First-principles data

Crystal; Symmetry; Case; Functional; Remark; Result
K2CdSbH(100) slab; P2_1/m; 21.2 Å slab; DFT (PBEsol); -; electron affinity 1.20 eV
LiCuAl2Se4; I-42m; cadmium replacing aluminum (Cd_Al), 1 of 8 replaced; HSE06 hybrid DFT; doubtful: it includes the strain energy of another functional's geometry; substitution energy 2.17 eV